First-principles data

Calculations on a Ca$_{Ga}$-v$_{O}$ pair in monoclinic Ga$_{2}$O$_{3}$ (ground-state configuration in each charge state) with DFT-HSE06 (remark: the supercell may bias an open shell's anisotropy; not checked against measurements) yield a change in charged-state formation energy at E$_{F}$ = VBM, q = +2, hydrostatic ΔV/V = -1.5% of 86 meV, a change in charged-state formation energy at E$_{F}$ = VBM, q = +2, hydrostatic ΔV/V = +1.5% of -99 meV, a formation enthalpy change of the defect in charge state +2 with -2% equibiaxial strain in the (001) plane, Fermi energy at the valence-band edge of 108 meV, a formation enthalpy change of the defect in charge state +2 with +2% equibiaxial strain in the (001) plane, Fermi energy at the valence-band edge of -41 meV, a ΔE^f (q = +2, E$_{F}$ = E$_{v}$, σ ∥ [100], ε = -1%) of -40 meV and a ΔE^f (q = +2, E$_{F}$ = E$_{v}$, σ ∥ [100], ε = +1%) of 36 meV.
With DFT-r2SCAN, we obtain for a Zn atom (bonded to 4 O; 2.69 Å from the defect) at interstitial H (charge -1; as a hydroxyl; nearest metals Zn at 2.4 Å, Zn at 2.5 Å, Ga at 2.6 Å, Ga at 2.7 Å and Zn at 2.7 Å) in amorphous oxide of Ga and Zn in the atomic ratio 1:1 (remark: not checked against measurements; a learned potential made the glass; metals trap two of the electrons; includes a lasting rearrangement of the glass; without the cell's charged background, about 0.2 eV higher per unit of positive charge; with the core hole its sign may differ) an initial-state chemical shift of the Zn 1s binding energy from its mean in the defect-free film of 0.01 eV and an initial-state chemical shift of the Zn 1s XPS binding energy from the same atom's defect-free value of 0.01 eV.
With B2GP-PLYP-D3(BJ)//ωB97X-D3(BJ), we obtain for the gas-phase ion-pair formation e⁻ + SiH(NMe2)2 → SiH(NMe2)⁻ + NMe2⁺ (rearranged) + e⁻ (remark: not checked against measurements) a thermodynamic threshold energy at 0 K of 7.95 eV.
With DD-r2SCAN, we obtain for a P$_{N}$-v$_{Ga}$ pair in GaN (spin magnetic moments of 1 and 0 μB in charge states 0 and -1, respectively) (remark: the same atoms are lower as another defect; it has rearranged away from the named sites) a ΔQ (0/-1) of 9.84 amu^½ Å and a peak atomic displacement for the 0/-1 charge-state pair of 1.16 angstrom.
With r2SCAN ΔSCF on r2SCAN+rVV10 geometries, we obtain for a surface In atom (bonded to 3 P, and to O of the adsorbate; 2.5 Å below the adsorbate-free surface's top heavy atom) beside intact adsorbed O2 on bare InP(110) (coverage 0.68 per nm²) (remark: its lab check passed, but had no case like this; a bond of the surface opens) an In 3d5/2 relative binding energy (substrate line set to zero) of 0.15 eV, an In 3d5/2 CLS in the initial-state approximation, relative to the substrate peak of -0.02 eV and a ΔBE_final(In 3d5/2) vs. substrate peak of 0.17 eV.
Calculations on an Al$_{Sn}$-Al$_{Sn}$ pair in rutile SnO$_{2}$ (ground-state configuration in each charge state) with DD-r2SCAN (remark: not checked against measurements) yield a defect relaxation volume for q = 0 of -12.4 Å^3.
Calculations on the recoil ejection of Cl from the surface of initially bare TiN(111), ending in Ti, then modified (N replaced by 3 Cl: 3.2 per nm²) (kick along the outward normal to the Cl atom, which has 3 Cl-Ti bonds to the surface and is outermost, 0.93 nm² cell at 0 K) with PBEsol on r2SCAN geometries (remark: not checked against measurements) yield an energy to remove a neutral Cl atom to infinity without relaxation of 4.96 eV.
With rev-vdW-DF2 on r2SCAN+rVV10 geometries, we obtain for the reaction Si-H + HBr → Si-Br + H2 of one molecule with one Si-H bond in amorphous H$_{12}$Si$_{108}$ (a-Si:H, 10 at.% H) (Si–H bond of 1.5 Å selected to give a low product energy, with 1 H and 3 Si around the attacked Si and 1 Si on the leaving H) (remark: barely checked against measurements; a learned potential made the glass; some cells of the glass have a lower form; probably about 0.2 eV too low, to judge by coupled cluster on molecules) a transition-state energy relative to the gas-phase molecule and pristine glass of 0.75 eV.
Calculations on the reaction Rh(EtCp)(cod)* → Rh(EtCp)* + cod* on Rh(111) precovered with 5.7 CO per nm² (1.57 nm² cell, cod: 1,5-cyclooctadiene) with rev-vdW-DF2 (remark: this method missed its lab check on clean surfaces' barriers; the barrier may be too high, as the path starts above the reactants' lowest state; any barrier to entering the layer is left out; DFT didn't follow the whole path) yield an apparent activation energy relative to the gas-phase reactant of -0.55 eV.
Calculations on an In atom (neighbours O at 2.05, 2.07, 2.16, 2.19 and 2.29 Å; nearest metal In at 3.16 Å; 1.97 Å from the defect) at an O vacancy (charge +2; the missing O was bonded to 4 In; nearest metals In at 2.0 Å, In at 2.3 Å, In at 2.5 Å, In at 2.6 Å and In at 3.1 Å) in amorphous multicomponent oxide with In, Ga and Zn cations in a mole ratio of 4:1:1 with LAK on r2SCAN geometries (remark: such values missed their lab check, which had only other elements; a learned potential made the glass; includes a lasting rearrangement of the glass) yield a C_Q(¹¹⁵In) of -219 MHz and a quadrupole asymmetry parameter η of 0.26.
Calculations on a Pca2_1 HfO$_{2}$ (101) slab in vacuum (8 cation layers) (polar axis [001], Cl-substituted surfaces, 1 O per 36 Å² on each face exchanged for 2 Cl apiece) with one-shot HSE06 on r2SCAN+rVV10 orbitals and geometries (remark: not checked against measurements; the bare film is only metastable; it may have no barrier to the lower form; only metastable) yield an ionization potential change ΔI compared with the bare slab (bulk valence band top to vacuum level, both faces averaged) of 2.06 eV.
With DFT-r2SCAN, we obtain for ZnO [P6$_{3}$mc, #186] (wurtzite phase, (10-10) biaxial tension, equal in-plane strains, zero stress normal to the plane) a volumetric strain under a biaxial strain of 12% of 10.4 %.
With one-shot HSE06 on r2SCAN+rVV10 orbitals and geometries, we obtain for a Pca2_1 ZrO$_{2}$ (010) slab in vacuum (6 cation layers) (polar c axis, 2×1 cell, bare, Si-doped with 1 Si replacing Zr per 54 Å² cell, dopants in the second cation layer) (remark: not checked against measurements) an E$_{sol}$ (α-cristobalite in, m-ZrO$_{2}$ out) of 0.921 eV per Si.
With HSE06 on r2SCAN+rVV10 geometries, we obtain for polar Pca2₁ Hf$_{0.5}$Zr$_{0.5}$O$_{2}$ with cation-site fractions of 3.12% Sr and 6.25% Ta (stress-free, single Zr$_{15}$Hf$_{14}$Ta$_{2}$SrO$_{64}$ special quasirandom structure, lowest-barrier path found without constraints for polarization reversal in 32 formula units) a calculated band gap (at the transition state) of 5.58 eV.
Calculations on GaAs (F-43m) at a substitutional B doping level of 3.4×10²⁰ cm⁻³ (Ga-site dopant fraction x = 1.56%) (periodically doped with neutral impurities, r2SCAN cell parameters from before doping, excluding SOC) with LAK on r2SCAN geometries (remark: not checked against measurements) yield a root-mean-square matrix element for electron scattering by dopants, multiplied by the cell volume, at wavevector transfer 0.96 Å⁻¹ and 0.43 eV from the band edge of 120 eV Å³.
Calculations on Fe on Si's site in β-Si3N4 [P63/m] (in its lowest form at each charge) with DFT-HSE06 (remark: the supercell may bias an open shell's anisotropy; not checked against measurements) yield an ε(-1/-2) − E$_{VBM}$ at ΔV/V = -1.5% (hydrostatic) of 3.774 eV, an ε(-1/-2) − E$_{VBM}$ at ΔV/V = +1.5% (hydrostatic) of 3.643 eV, a (-1/-2) charge transition level above the VBM at -2% biaxial strain in the (001) plane of 3.787 eV, a (-1/-2) charge transition level above the VBM at +2% biaxial strain in the (001) plane of 3.583 eV, a Fermi level above E$_{V}$ at which the stable charge state changes between -1 and -2, for the lowest-energy defect orientation at -1% strain under uniaxial stress along [100] of 3.713 eV and a Fermi level above E$_{V}$ at which the stable charge state changes between -1 and -2, for the lowest-energy defect orientation at +1% strain under uniaxial stress along [100] of 3.682 eV.